DFT results

| compound | symmetry | system | functional | remark | energy per atom referenced to the Pm-ordered phase with 46% unlike pairs [meV per atom] |
|---|---|---|---|---|---|
| As₂TeSeBr₂ | Pm | Pm order with 62% unlike pairs | RPA@r²SCAN | doubtful: it includes the strain energy of another functional's geometry | 116.7 |